First-principles data

At the WC level, a sheet of PtTe (two layers, turned 180°, Te over Te) shows a N(E) within ~0.2 eV of E_F of 0.472 states/eV per atom.
According to DFT-PBEsol, Li2TaNbO6 (R3) (remark: doubtful: it includes the strain energy of another functional's geometry) has a ΔH_f of -2.67 eV atom⁻¹.
According to DFT-PBEsol, tetragonal ZrNbCN (P4mm) ((4+4) SL) has a mass density of 7.592 g/cc, an average nearest-neighbor distance ⟨d_NN⟩ of 2.213 angstrom, a lattice parameter a of 3.190 angstrom, a lattice parameter c of 18.07 angstrom, a mean bond length at the Zr site for 6-fold coordination of 2.274 angstrom and a mean bond length at the Nb site for 6-fold coordination of 2.240 angstrom.
According to DFT-PBEsol, tetragonal Mn₂NiCuSb₂ (P4̄m2) has a V/N of 17.2 Å3/atom.
According to PBE0@PBE, CaCl2-type CaBr₂ has a calculated E_g of 6.66 eV.
At the DFT-HSE06 level, a two-dimensional crystal of ZrNBr shows a calculated direct gap E_g,dir of 3.148 eV.
At the PBE+D3(BJ) level, SiGeS4 (Pccm) (1 + 1 superlattice) shows a ΔH_f of -0.56 eV atom⁻¹.
At the rev-vdW-DF2 level, a two-dimensional crystal of PbSb₂Te₄ shows a calculated direct gap E_g,dir of 1.020 eV.